MgCdZn2Te4 [Cm, No. 8] | SevenNet-0+D3(BJ) (machine-learned potential) | elastic Debye temperature θ_D: 164.2 K
Cu6SnTeSe4S4 [Imm2, No. 44] | DFT (PBEsol) | lowest zone-centre optic mode frequency (negative when imaginary): -32.75 cm^-1
TaMnCoAl [F-43m, No. 216], under 1.5 GPa | mTASK | theoretical lowest direct bandgap: 0.728 eV
InAl3SbAs3 [P3m1], -1.5% biaxial strain in the (10-10) plane | DFT (LDA) | theoretical lowest direct bandgap: 0.417 eV
ScZrRuPt [F-43m, No. 216] | PET-OMat-S (machine-learned potential) | formation enthalpy: -0.84 eV atom⁻¹
BaBO3 [P1, No. 1] | DFT (PBEsol) | lowest zone-centre optic mode frequency (negative when imaginary): 51.94 cm^-1 | direction-averaged optical dielectric constant: 2.987 | directionally averaged long-wavelength refractive index: 1.728
γ-CuTi-type TiAg, uniaxial strain ∥ [110]: +1.6% | DFT (PBEsol) (remark: without LO-TO splitting) | highest-frequency Γ mode without LO–TO splitting: 301 cm^-1
Ta2GaC MAX phase, -2.4% (0001) biaxial strain | DFT (r2SCAN) | lowest zone-centre optic mode frequency (negative when imaginary): 62.85 cm^-1